Simulation summary

formula, space group, case, theory, remark, result
rhombohedral La2FePdO6, R-3, -, GGA-PBEsol, not the ground state, bulk modulus 144 GPa
orthorhombic ordered In0.5Ga0.5Se, Pmm2, "free-standing 2D crystal, 1-layer-thick film", r²SCAN, -, ionization potential 6.04 eV